1. NbN (P-6m2), H migration by the interstitial mechanism, at the highest saddle for diffusion in three dimensions, H next to 1 N, host N displaced off the lattice sites: r²SCAN vibrational energy ħω of H in the fixed host (lower of two modes across the path) 226 meV, vibrational energy ħω of H in the fixed host (higher of two modes across the path) 365 meV
2. hydroxylated m-ZrO<sub>2</sub>(-111) with 4.5 bridging OH/nm², reaction Ru(tmm)(CO)3 → Ru(tmm)(CO)2* + CO (Ru(tmm)(CO)3 = tricarbonyl(trimethylenemethane)ruthenium) at a full inhibitor layer of aniline (bound by aniline + OH* → C6H6N* + H2O; 2.3 per nm²), 1.33 nm² cell: r2SCAN+rVV10 (remark: not checked against measurements; other bonds change too) reaction energy (from the separated reactants to the separated products) 0.53 eV